Calculated properties

compound & system & method & mean bond length from Ga to the ligand's phosphoryl O [Å] & mean bond length from Ga to water [Å] & number of hydrogen bonds donated to the outer waters & number of hydrogen bonds accepted from the outer waters \\
\hline
[Ga(H$_2$PO$_4$)(H$_2$O)$_5$]²⁺ in aqueous solution & octahedral, singlet, ligand bound by 1 phosphoryl O, protonated at phosphoryl O ×2; ligand, in any protonation state: phosphate & B3LYP-D4/C-PCM with 12 explicit outer waters & 1.938 & 2.007 & 10 & 2 \\